Calculated properties

r²SCAN run on AlRu2Ti (space group P4/mmm), neutral missing Ru atom (V_{Ru}), simulation box of 32 atoms finished: N(E) within ~0.4 eV of E_F = 0.568 states/eV per atom